Calculated properties

| Crystal | Symmetry | Functional | E_AFM − E_FM (RPA) [meV per magnetic atom] | Exchange coupling J through a single anion (RPA) [meV] |
|---|---|---|---|---|
| FeBF5 | No. 15 | the RPA on the spins' coupling (on r2SCAN+U's orbitals) | -13 | -6.7 |